DFT results

DFT-PBE run on PdCuSn8 in C222, +1.2% uniaxial strain along [100] finished: cell parameter a = 6.574 Å, lattice parameter b = 11.78 Å, unit-cell parameter c = 6.422 Å, theoretical density = 7.477 g/cc, mean nearest-neighbor separation = 2.813 Å, distance from copper to the closest atom in its first coordination shell = 2.796 Å
MS2 run on Nb2Cu3Ag in R-3m finished: calculated energy band gap = 0.00 eV
DFT-PBE run on ZrPtSSe3, sheet (remark: doubtful) finished: electron affinity = 4.82 eV
PET-OMat-S (machine-learned potential) run on PbCd₄Se₅ in I4/mmm, under 3 GPa pressure finished: volume = 23.9 Å³/atom
SevenNet-l3i5 (machine-learned potential) run on Pd₃Ni₃GeSi₂ in P6̄, ε_biax = +0.5% in the (0001) plane finished: ΔE vs. the undeformed cell = 0.277 meV per atom, mean in-plane stress σ_∥ (positive = tensile) = 0.672 GPa
DFT-PBE run on ZrRu₃C in Pm3̄m, under +3% shear between [001] and [110] finished: average DOS within approximately ±0.2 eV of the Fermi level = 0.312 states/eV per atom, ΔE vs. the undeformed cell = 5.336 meV per atom, shearing stress = 4.187 GPa
r²SCAN+D3(BJ) run on GeSSe in P3m1 finished: E_form = -0.24 eV/atom
DFT (LDA) run on 2H-WSSe, under +3.6% shear between [0001] and [112̄0] finished: ΔE vs. the undeformed cell = 1.558 meV per atom, shearing stress = 0.730 GPa
PET-OMat-S (machine-learned potential) run on rhombohedral Al₄C₃ in R3̄m finished: E_form = -0.15 eV/atom; vs measured: formation enthalpy = -215.5 kJ/mol, or -0.31904 eV/atom (298 K)
DFT-PBEsol run on GeTiO₄ in P3̄m1, +2.25% [112̄0] uniaxial strain, lateral dimensions fixed finished: calculated energy band gap = 2.74 eV
vdW-DF2 run on CoNiAs₂ in P3̄m1, -2.4% [112̄0] uniaxial strain finished: average DOS within approximately ±0.2 eV of the Fermi level = 0.846 states/eV per atom, avg. Fermi velocity v_F = 3.720 10⁵ m/s, ΔE vs. the undeformed cell = 3.088 meV per atom, uniaxial normal stress (compression negative) = -2.554 GPa
DFT-PBE run on BaAl2B2O7 in R32 finished: average electron effective mass = 0.54 m0